At the DFT-r2SCAN level, Zr₅Ga₃ [P6₃/mcm] shows a heat of formation of -0.58 eV/atom.

At the DFT-r2SCAN level, the (100) surface plane of zircon (ZrSiO₄) (on: cation) shows a ΔE_ads(H₂O) at a metal/metalloid cation site of -1.04 eV, a ΔE_ads(NH₃) at a metal/metalloid cation site of -1.20 eV and an E_ads(H₂O) − E_ads(NH₃) on a metal or metalloid ion of 0.16 eV.

According to r2SCAN+rVV10, Pb₂MgSe₃ [P3̄m1] has a heat of formation of -0.89 eV/atom.

At the DFT-PBEsol level, the (101̄7) surface plane of Pt₃Ga₂Te₂ [R3̄m] (remark: perhaps lowered by a distortion) shows a surface energy per unit area of 0.50 J m-2.

According to r2SCAN+rVV10, the (100) surface plane of V₂O₅ [C2] (remark: on (100), next to O) has an energy of CH₄ fragments coadsorbed on neighboring sites, in the trial's functional of 0.27 eV.

According to DFT-r2SCAN, Ag₂BiCu₄O₈ [Cmmm] has a bulk elastic modulus of 112 GPa.

At the DFT-r2SCAN level, Ba10La2Cu3O6N6 [Immm] shows a rigidity modulus of 32 GPa and a Young's modulus E of 83 GPa.

According to DFT-HSE06, AgCuZnSiS₄ [Pc] has a calculated bandgap energy of 2.95 eV.